Simulation summary

Calculations on the reaction H2S(g) → SH* + H* (dissociative adsorption) at two bonded surface atoms (bare Si and bare Si) on H/Si(110) surface, H-covered everywhere but the reaction site (1.25 nm² cell) with r2SCAN+rVV10 (remark: not checked against measurements) yield an adsorption energy of the reactant before it reacts (negative values mean binding) of -0.87 eV and a reaction energy relative to the separated reactants of -2.79 eV.
With ωB97M-V//r2SCAN+rVV10 with a CCSD(T) cluster correction, we obtain for the etch step (*CH2)(*O)2SiF + H(g) → (*O)2SiHF + *CH2• (H• breaking the Si-C back bond, from the Si side; CH2 in place of one of the site's O neighbours) on α-cristobalite SiO2(101) with 4.9 single silanols per nm² (1.63 nm² cell) (remark: not checked against measurements) a ΔE_ads before reaction (negative if bound) of 0.01 eV and a reaction energy from the separated reactants to the product of 0.41 eV.